## amorphous hydrogenated silicon carbide (a-SiC:H) containing 42 at.% hydrogen (Si40C44H60 model), reaction Si-C + H2S → Si-SH + H-C of one molecule with one Si-C bond, a 1.89-Å bond chosen so that the product is low in energy, with 4 C on the attacked Si and 1 H plus 3 Si on the leaving C at 84°, 113° and 116° to the bond
r²SCAN+rVV10 results
remark: this method missed its lab check on reaction energies; the glass is a bond-switching model
reaction energy relative to the gas-phase molecule and the pristine glass (negative = exothermic): -1.10 eV

## bare hexagonal La2O3(0001), etch step *La + *OH + HF(g) → *La-F + H2O(g) (HF turning OH into H2O; once the site has reacted with 1 HF), 1.20 nm² cell
RPBE//r²SCAN+rVV10 results
remark: not checked against measurements; other bonds change too
reaction energy E_rxn (separated reactants to separated products, best of the sites sampled): -0.87 eV

## the reaction AlCpI2* → AlCpI* + I* on Al-terminated NiAl(100)
optB88-vdW//rev-vdW-DF2 results
remark: this method puts whole depositions too far uphill; an adsorbate's ring lies on the surface, and has nearly left its metal
ΔE_rxn (species adsorbed separately): -0.36 eV

## reaction OH* → H* + O* on Al/Rh-terminated RhAl(110) precovered with 5.9 Al(CH3) per nm², 1.01 nm² of surface per periodic cell
RPBE//rev-vdW-DF2 results
remark: not checked against measurements; the surface itself rearranges; an adsorbed state may be short-lived
ΔE_rxn (species adsorbed separately): 1.45 eV

## reaction Sc(Me-amd)Cp2* → Sc(Me-amd)(Cp)* + (Cp)* on Sc/Si-terminated ScSi(010) (axes c < a < b), Me-amd: N,N'-dimethylacetamidinate
rev-vdW-DF2 results
remark: this method puts whole depositions too far uphill; an adsorbate's ring lies on the surface, and has nearly left its metal
ΔE_rxn (species adsorbed separately): -0.71 eV

## reaction Si(CH3)2(OCH(CH2N(CH3)2)(CH3))* → Si(CH3)(OCH(CH2N(CH3)2)(CH3))* + CH3* on Ni(111)
optB88-vdW//rev-vdW-DF2 results
remark: not checked against measurements
ΔE_rxn (species adsorbed separately): 0.02 eV

## BH3* → BH2* + H* on Ir(111) with 2.5 Me-amd per nm², 1.61 nm² cell, Me-amd: N,N'-dimethylacetamidinate
optB88-vdW//rev-vdW-DF2 results
remark: not checked against measurements
ΔE_rxn (species adsorbed separately): 0.05 eV

## the reaction CHNH* → CH* + NH* on Si-terminated HfSi(210) (axes b < c < a)
r²SCAN+rVV10//rev-vdW-DF2 results
remark: not checked against measurements
ΔE_rxn (species adsorbed separately): -1.15 eV

## AlN(10-10) with each topmost Al capped by one NH2 and each topmost N by one H, etch step *NH + HI(g) → I (held as an anion, near the surface but with no covalent bond to it) + *NH-H (HI splitting its H-I bond), computational cell spanning 0.93 nm² in the surface plane
r²SCAN+rVV10 results
remark: not checked against measurements; other bonds change too
E_rxn (product minus isolated reactants): -1.69 eV

## cleavage of Al(CH3)2ClI* into Al(CH3)2I* and Cl* on the Al/Cu-terminated (101) surface of θ-phase CuAl2
rev-vdW-DF2 results
remark: this method puts whole depositions too far uphill; an adsorbate has partly split
ΔE_rxn (species adsorbed separately): -0.22 eV

## PF3* → PF2* + F* on the Ni/Si-terminated NiSi(010) surface (lattice parameters b < a < c)
optB88-vdW//rev-vdW-DF2 results
remark: not checked against measurements
ΔE_rxn (species adsorbed separately): -1.06 eV

## reaction Ru(dmbd)* → Ru* + dmbd* on Al/Ru-terminated RuAl(110), dmbd: 2,3-dimethylbutadiene
rev-vdW-DF2 results
remark: this method puts whole depositions too far uphill
ΔE_rxn (species adsorbed separately): 0.17 eV